HSE06 gives vacant O site near the boundary between Al$_{2}$O$_{3}$ and In$_{0.5}$Ga$_{0.5}$As(110) (4.2 Å into the amorphous Al2O3 from interface 2, the lower (110) face of In0.5Ga0.5As against Al2O3, at a site bonded to 3 Al) (remark: one site in one model; a metastable level; this method missed its lab check) a thermodynamic charge-state transition energy (+1/0) from the valence band top of In$_{0.5}$Ga$_{0.5}$As of 0.42 eV, a CTL (+1/0) depth below the In$_{0.5}$Ga$_{0.5}$As CBM of 0.10 eV, a +1/0 trap level above the valence band edge of amorphous Al$_{2}$O$_{3}$ of 3.91 eV and a CTL (+1/0) depth below the a-Al$_{2}$O$_{3}$ CBM of 1.52 eV.